Computed values

compound & case & theory & remark & result \\
\hline
a 4-layer stack of MoSe2 in AbA CaC BcB CbC stacking & sites lettered from the bottom, anions in capitals & rev-vdW-DF2 & not checked against measurements & lattice constant (fixed at the monolayer value) 3.294 Å; layer-layer binding energy per vdW interface 22.73 meV Å⁻²; potential step (top vacuum minus bottom vacuum) 109.7 mV; out-of-plane 2D polarization (positive upward) 0.971 pC/m \\
bilayer of WSSe (S-W-Se from the bottom) sliding from AbA BcB to AbA CaC stacking & sites lettered from the bottom, anions in capitals & rev-vdW-DF2 & not checked against measurements & lattice constant (fixed at the monolayer value) 3.234 Å; change in the potential step ΔV = V(vacuum above) − V(vacuum below) 117.5 mV; magnitude of ΔP_2D/2 on switching (out-of-plane dipole per unit area) 0.520 pC/m \\
3-layer stack of BN in Ab Bc Ca stacking & sites lettered from the bottom, anions in capitals & rev-vdW-DF2 & not checked against measurements & lattice constant (fixed at the monolayer value) 2.509 Å; layer-layer binding energy per vdW interface 20.81 meV Å⁻²; potential step (top vacuum minus bottom vacuum) 274.0 mV; out-of-plane 2D polarization (positive upward) 2.426 pC/m \\
parallel HfSe2-on-ZrSe2 heterobilayer sliding from the AbC AbC to the AbC BcA configuration & sites lettered from the bottom, anions in capitals, strained to a common lattice & DFT (LDA) & not checked against measurements & lattice constant 3.691 Å \\
AbBcA BaCcB → AbBcA CbAaC sliding pathway of bilayer α-In2Se3 with its four-coordinate sides on the outside & under a vertical pressure of 0.5 GPa, sites lettered from the bottom, anions in capitals & DFT (LDA) & not checked against measurements; a layer's own planes slip at some shifts, so it may keep its form only by symmetry & lattice constant (fixed at the monolayer value) 3.982 Å; change in the potential step ΔV = V(vacuum above) − V(vacuum below) -94.3 mV; magnitude of ΔP_2D/2 on switching (out-of-plane dipole per unit area) 0.417 pC/m; maximum interlayer shear stress 493 MPa \\
AbA/BaB/AbA-stacked 3-layer H-MoTe2 & sites lettered from the bottom, anions in capitals & rev-vdW-DF2 & not checked against measurements & lattice constant (fixed at the monolayer value) 3.523 Å; layer-layer binding energy per vdW interface 24.01 meV Å⁻²; potential step (top vacuum minus bottom vacuum) 0.0 mV; out-of-plane 2D polarization (positive upward) 0.000 pC/m \\
AP-stacked bilayer HfS2 along the sliding path from AbC AcB to AbC BaC & at +2% biaxial strain, sites lettered from the bottom, anions in capitals & r²SCAN+rVV10 & not checked against measurements & a (constrained to the lattice constant of an identically strained monolayer) 3.700 Å; change in the potential step ΔV = V(vacuum above) − V(vacuum below) -31.0 mV; magnitude of ΔP_2D/2 on switching (out-of-plane dipole per unit area) 0.137 pC/m; interlayer binding energy per unit area 15.57 meV Å⁻²; barrier height along the sliding path 12.45 meV per unit cell; area-normalised energy barrier to interlayer sliding 1.050 meV Å⁻² \\
an antiparallel bilayer of SnSe2 sliding from AbC AcB to AbC BaC stacking & at +4% biaxial strain, sites lettered from the bottom, anions in capitals & DFT (LDA) & not checked against measurements & a (constrained to the lattice constant of an identically strained monolayer) 3.922 Å; change in the potential step ΔV = V(vacuum above) − V(vacuum below) -115.9 mV; magnitude of ΔP_2D/2 on switching (out-of-plane dipole per unit area) 0.513 pC/m; barrier height along the sliding path 46.51 meV per unit cell; area-normalised energy barrier to interlayer sliding 3.491 meV Å⁻²; maximum interlayer shear stress 810 MPa \\
bilayer of α-In2Se3-type Ga2S3 (fourfold side down) sliding from AbBcA BcCaB to AbBcA CaAbC stacking & sites lettered from the bottom, anions in capitals & optB86b-vdW & not checked against measurements & lattice constant (fixed at the monolayer value) 3.610 Å; change in the potential step ΔV = V(vacuum above) − V(vacuum below) -23.5 mV; magnitude of ΔP_2D/2 on switching (out-of-plane dipole per unit area) 0.104 pC/m \\
single-layer Ga2Se3 with an α-In2Se3-type structure & at +4% biaxial strain, relaxed from a polar start, fourfold metal below and sixfold above & DFT-r2SCAN & not checked against measurements; another form is lower than the polar one & lattice constant 3.945 Å; thickness measured from the bottom atomic plane to the top atomic plane 6.15 Å; height of the middle anion above the metals' mean 0.381 Å; out-of-plane 2D polarization (positive upward) -10.03 pC/m; electrostatic potential difference (top vacuum minus bottom vacuum) -1.133 V; mean in-plane 2D stress (positive if tensile) 4.46 N/m \\
an antiparallel bilayer of PtSe2 sliding from AbC AcB to AbC BaC stacking & at +2% biaxial strain, sites lettered from the bottom, anions in capitals & rev-vdW-DF2 & not checked against measurements & a (constrained to the lattice constant of an identically strained monolayer) 3.787 Å; change in the potential step ΔV = V(vacuum above) − V(vacuum below) -168.0 mV; magnitude of ΔP_2D/2 on switching (out-of-plane dipole per unit area) 0.744 pC/m; monolayer 2D elastic constant C11 68.0 N/m; monolayer 2D elastic constant C12 15.3 N/m \\
antiparallel bilayer of MoS2 sliding from AbA BaB to AbA CbC stacking & sites lettered from the bottom, anions in capitals & DFT (LDA) & not checked against measurements & lattice constant (fixed at the monolayer value) 3.120 Å; barrier height ΔE for sliding out of the AbA BaB registry 30.62 meV per unit cell; E_barrier/area for interlayer sliding from AbA BaB 3.631 meV Å⁻²; activation energy for interlayer sliding from AbA CbC stacking 4.35 meV per unit cell; interlayer τ_max (sliding from AbA BaB) 787 MPa \\
5-layer stack of WSe2 in AbA CaC AbA BcB CaC stacking & sites lettered from the bottom, anions in capitals & DFT (LDA) & not checked against measurements & lattice constant (fixed at the monolayer value) 3.252 Å; potential step (top vacuum minus bottom vacuum) -131.4 mV; out-of-plane 2D polarization (positive upward) -1.163 pC/m \\
a 5-layer stack of WS2 in AbA BcB AbA BcB CaC stacking & sites lettered from the bottom, anions in capitals & optB86b-vdW & not checked against measurements & lattice constant (fixed at the monolayer value) 3.168 Å; layer-layer binding energy per vdW interface 25.10 meV Å⁻²; potential step (top vacuum minus bottom vacuum) -114.9 mV; out-of-plane 2D polarization (positive upward) -1.017 pC/m \\
AP-stacked bilayer HfSe2 along the sliding path from AbC AcB to AbC BaC & at -2% biaxial strain, sites lettered from the bottom, anions in capitals & rev-vdW-DF2 & not checked against measurements & a (constrained to the lattice constant of an identically strained monolayer) 3.659 Å; monolayer 2D elastic constant C11 81.8 N/m; monolayer 2D elastic constant C12 17.9 N/m \\
a bilayer of MoSSe (S-Mo-Se from the bottom) sliding from AbA BaB to AbA CbC stacking & sites lettered from the bottom, anions in capitals & r²SCAN+rVV10 & - & lattice constant (fixed at the monolayer value) 3.236 Å \\